gas-phase dissociative electron attachment e⁻ + GeH(OMe)3 → GeH(OMe)2⁻ + OCH3 by CCSD(T)//ωB97X-D3(BJ) (remark: not checked against measurements) -> thermodynamic threshold energy at 0 K 1.93 eV
gas-phase dissociative ionization e⁻ + SiMe3(nBu) → SiMe2(nBu) + CH3⁺ + 2 e⁻ by CCSD(T)//ωB97X-D3(BJ) (remark: not checked against measurements) -> thermodynamic threshold energy at 0 K 13.76 eV
the gas-phase dissociative ionization e⁻ + Pd(NH2)(acac) → Pd(NH2)⁺ + acac + 2 e⁻, acac: acetylacetonato by PBE0-D3(BJ)//ωB97X-D3(BJ) (remark: not checked against measurements) -> thermodynamic threshold energy at 0 K 10.62 eV
gas-phase dissociative electron attachment e⁻ + Pt(CO)3(SMe2) → Pt(CO)3⁻ + Me2S by ωB97M-V//ωB97X-D3(BJ) (remark: not checked against measurements) -> thermodynamic threshold energy at 0 K -0.67 eV
gas-phase ion-pair formation e⁻ + Mn(OH)(Me-amd) → Mn(Me-amd)⁺ + OH⁻ + e⁻, Me-amd: N,N'-dimethylacetamidinato by r2SCAN-D4//ωB97X-D3(BJ) (remark: not checked against measurements) -> thermodynamic threshold energy at 0 K 8.71 eV
the gas-phase ion-pair formation e⁻ + Mn(OH)(CO)3 → Mn(CO)3⁺ + OH⁻ + e⁻ by CCSD(T)//ωB97X-D3(BJ) (remark: not checked against measurements; some of this molecule's thresholds have a large triples correction) -> thermodynamic threshold energy at 0 K 9.53 eV
the gas-phase dissociative ionization e⁻ + TiPh(OMe)3 → TiPh(OMe)2⁺ (rearranged) + OCH3 + 2 e⁻ by B2GP-PLYP-D3(BJ)//ωB97X-D3(BJ) (remark: not checked against measurements) -> thermodynamic threshold energy at 0 K 10.59 eV
gas-phase dissociative ionization e⁻ + Ni(CO)(PMe3) → Ni(PMe3) + CO⁺ + 2 e⁻ by CCSD(T)//ωB97X-D3(BJ) (remark: not checked against measurements; some of this molecule's thresholds have a large triples correction; a ground state's spin is unsure) -> thermodynamic threshold energy at 0 K 16.27 eV
gas-phase ion-pair formation e⁻ + TaCl3(NMe2) → TaCl3⁻ + NMe2⁺ (rearranged) + e⁻ by PBE0-D3(BJ)//ωB97X-D3(BJ) (remark: not checked against measurements; a ground state's spin is unsure) -> thermodynamic threshold energy at 0 K 8.26 eV
gas-phase dissociative electron attachment e⁻ + Hf(OMe)4(NCMe) → Hf(OMe)3(NCMe)⁻ + OCH3, NCMe: acetonitrile by r2SCAN-D4//ωB97X-D3(BJ) (remark: not checked against measurements) -> thermodynamic threshold energy at 0 K 2.53 eV
the gas-phase dissociative ionization e⁻ + SnMe(NMe2)3 → SnMe(NMe2)2 + NMe2⁺ (rearranged) + 2 e⁻ by PBE0-D3(BJ)//ωB97X-D3(BJ) (remark: not checked against measurements) -> thermodynamic threshold energy at 0 K 8.23 eV
the gas-phase ion-pair formation e⁻ + V(NHMe)4 → V(NHMe)3⁻ + NHMe⁺ (rearranged) + e⁻ by r2SCAN-D4//ωB97X-D3(BJ) (remark: not checked against measurements) -> thermodynamic threshold energy at 0 K 9.18 eV
gas-phase dissociative electron attachment e⁻ + Ru(CO)4(NCMe) → Ru(CO)3(NCMe)⁻ (rearranged) + CO, NCMe: acetonitrile by ωB97M-V//ωB97X-D3(BJ) (remark: not checked against measurements) -> thermodynamic threshold energy at 0 K 0.13 eV
the gas-phase dissociative ionization e⁻ + NbCl5(C2H4) → NbCl4(C2H4) + Cl⁺ + 2 e⁻ by ωB97M-V//ωB97X-D3(BJ) (remark: not checked against measurements) -> thermodynamic threshold energy at 0 K 15.66 eV
gas-phase negative ion formation via e⁻ + TiCl4(PH3) → TiCl3(PH3) + Cl⁻ by CCSD(T)//ωB97X-D3(BJ) (remark: not checked against measurements; some of this molecule's thresholds have a large triples correction) -> thermodynamic threshold energy at 0 K -0.11 eV
the gas-phase dissociative electron attachment e⁻ + ZrF4(AsH3) → ZrF3(AsH3) + F⁻ by CCSD(T)//ωB97X-D3(BJ) (remark: not checked against measurements) -> thermodynamic threshold energy at 0 K 3.46 eV
gas-phase dissociative ionization e⁻ + Nb(iPr)F4 → Nb(iPr)F3⁺ + F + 2 e⁻ by r2SCAN-D4//ωB97X-D3(BJ) (remark: not checked against measurements) -> thermodynamic threshold energy at 0 K 12.51 eV
gas-phase ion-pair formation e⁻ + PtCp2 → PtCp⁺ + Cp⁻ + e⁻ by B2GP-PLYP-D3(BJ)//ωB97X-D3(BJ) (remark: not checked against measurements; a ground state's spin is unsure) -> thermodynamic threshold energy at 0 K 8.84 eV
gas-phase dissociative electron attachment e⁻ + FeCpEt(CO)2 → FeCp(CO)2⁻ + C2H5 by PBE0-D3(BJ)//ωB97X-D3(BJ) (remark: not checked against measurements; the double hybrid and the other functionals disagree) -> thermodynamic threshold energy at 0 K 0.40 eV
the gas-phase dissociative electron attachment e⁻ + VCl3(NiPr2) → VCl2(NiPr2) + Cl⁻ by PBE0-D3(BJ)//ωB97X-D3(BJ) (remark: not checked against measurements) -> thermodynamic threshold energy at 0 K -0.24 eV
the gas-phase dissociative ionization e⁻ + PMe2(NiPr2) → PMe2⁺ + NiPr2 + 2 e⁻ by r2SCAN-D4//ωB97X-D3(BJ) (remark: not checked against measurements) -> thermodynamic threshold energy at 0 K 10.60 eV
the gas-phase dissociative ionization e⁻ + SeH(NHtBu) → SeH + NHtBu⁺ (rearranged) + 2 e⁻ by PBE0-D3(BJ)//ωB97X-D3(BJ) (remark: not checked against measurements) -> thermodynamic threshold energy at 0 K 7.14 eV
the gas-phase dissociative electron attachment e⁻ + Sn(OEt)4 → Sn(OEt)3 + OEt⁻ by B2GP-PLYP-D3(BJ)//ωB97X-D3(BJ) (remark: not checked against measurements) -> thermodynamic threshold energy at 0 K 1.62 eV
gas-phase dissociative electron attachment e⁻ + SiPhF3 → SiF3 + Ph⁻ by CCSD(T)//ωB97X-D3(BJ) (remark: not checked against measurements) -> thermodynamic threshold energy at 0 K 3.62 eV
Br-loss channel forming TaCl2Br2⁻ in DEA to gaseous TaCl2Br3 by CCSD(T)//ωB97X-D3(BJ) (remark: not checked against measurements) -> thermodynamic threshold energy at 0 K 0.87 eV
gas-phase dissociative electron attachment e⁻ + NbCl5(OMe2) → NbCl5⁻ + Me2O by ωB97M-V//ωB97X-D3(BJ) (remark: not checked against measurements) -> thermodynamic threshold energy at 0 K -2.62 eV
gas-phase dissociative ionization e⁻ + Mo(C2Me2)(CO)5 → Mo(CO)5 + MeC≡CMe⁺ + 2 e⁻, C2Me2: 2-butyne by r2SCAN-D4//ωB97X-D3(BJ) (remark: not checked against measurements) -> thermodynamic threshold energy at 0 K 10.12 eV
VCl2(NiPr2) + Cl⁺ + 2e⁻ channel in the electron ionization of gas-phase VCl3(NiPr2) by PBE0-D3(BJ)//ωB97X-D3(BJ) (remark: not checked against measurements) -> thermodynamic threshold energy at 0 K 16.25 eV
gas-phase dissociative electron attachment e⁻ + MoO2H(iPr-amd) → Mo(O)H(iPr-amd) + O⁻, iPr-amd: N,N'-diisopropylacetamidinato by ωB97M-V//ωB97X-D3(BJ) (remark: not checked against measurements; a ground state's spin is unsure) -> thermodynamic threshold energy at 0 K 4.63 eV
the gas-phase dissociative electron attachment e⁻ + Hf(vinyl)4 → Hf(vinyl)3⁻ + C2H3 by CCSD(T)//ωB97X-D3(BJ) (remark: not checked against measurements) -> thermodynamic threshold energy at 0 K 3.23 eV
the gas-phase dissociative ionization e⁻ + TeCl(OSiMe3) → TeCl + OSiMe3⁺ (rearranged) + 2 e⁻ by PBE0-D3(BJ)//ωB97X-D3(BJ) (remark: not checked against measurements) -> thermodynamic threshold energy at 0 K 8.77 eV
gas-phase dissociative electron attachment e⁻ + InMe2(iPr-amd) → InMe2⁻ + iPr-amd, iPr-amd: N,N'-diisopropylacetamidinato by B2GP-PLYP-D3(BJ)//ωB97X-D3(BJ) (remark: not checked against measurements) -> thermodynamic threshold energy at 0 K 2.70 eV